DFT results

compound	case	method	remark	result
electron-impact cracking of GeF₂Br₂ gas to GeF₂Br⁺ + Br + 2e⁻	-	r2SCAN-D4//ωB97X-D3(BJ)	not checked against measurements	0 K thermochemical threshold energy 12.52 eV
amorphous HfO2 with 6.7 OH per nm²	reaction O-H* + Hf(NMe2)4 → O-Hf(NMe2)3* + HNMe2 (Hf(NMe2)4 = tetrakis(dimethylamido)hafnium) at a full inhibitor layer of aniline (bound by aniline + OH* → C6H6N* + H2O; 4.2 per nm²), less one molecule per cell,, 1.19 nm² cell, gas at 10 Pa	transition-state theory on HSE06-D3(BJ)//r2SCAN+rVV10	not checked against measurements; a surface atom is drawn up, over an unknown barrier; an unconfirmed saddle; one patch of a glass that a learned potential made; with estimated vibrations	Arrhenius activation energy for reaction from the adsorbed state (250 °C) 1.32 eV; log10 of the rate constant from the adsorbed state in s⁻¹ at 250 °C -3.4; log10 of the backward rate constant (s⁻¹) at 250 °C 6.4; log10 of the reaction probability at 250 °C -13.9
the aqueous cleavage of the Si-Si bond of Si(OH)3-SiH3 (a cluster model of silicon) by F⁻	2 further explicit waters, etchant at 1 mol/L, associative path	ωB97M-V/SMD//B3LYP-D4	this method missed its lab check	relative electronic energy of the product complex (separated reactants set to zero) -148.0 kJ/mol
bare β-Si3N4(0001)	C atom (bonded to H, 2 C and Ru; one of 8 alike) of intact adsorbed RuCp2, coverage 0.67 per nm²	r2SCAN ΔSCF on r2SCAN+rVV10 geometries	not checked against measurements; the surface is metastable, as it has a lower form; partly dissociated, with a bond stretched by over 18%	core-level C 1s binding-energy shift (relative to C bonded to H, 2 C and Ru in gaseous RuCp2) 1.32 eV; initial-state part of the C 1s shift (relative to C bonded to H, 2 C and Ru in gaseous RuCp2) 2.43 eV; final-state (screening) part of the C 1s shift (relative to C bonded to H, 2 C and Ru in gaseous RuCp2) -1.11 eV